DFT results

| Compound | System | Theory | Lowest Wiberg bond order from Zn to the ligand's phosphoryl O | Highest Wiberg bond order from Zn to the ligand's phosphoryl O | Wiberg bond order from Zn to the ligand's phosphoryl OH | Lowest Wiberg bond order from Zn to water | Highest Wiberg bond order from Zn to water |
|---|---|---|---|---|---|---|---|
| [Zn(H2PO4)3(H2O)3]⁻ anion in water | octahedral, singlet, ligand bound by 2 phosphoryl O and 1 phosphoryl OH, protonated at coordinated phosphoryl O and phosphoryl O ×5; ligand, in any protonation state: phosphate | ωB97M-V/SMD//B3LYP-D4 with no outer waters | 0.12 | 0.14 | 0.08 | 0.11 | 0.12 |